Simulation summary

[DFT (r2SCAN)] Sr₅Ta₂O₁₀ [P2₁], (102̄) slab: E_surf = 0.90 J/m²
[r2SCAN+rVV10] Ba₂Zn₂Sb₂O [P6₃/mmc], (112̄1) slab: E_surf = 0.82 J/m²